Calculated properties

## Nb4AlC3 (P63/mmc)
r²SCAN results
enthalpy of formation: -0.65 eV atom⁻¹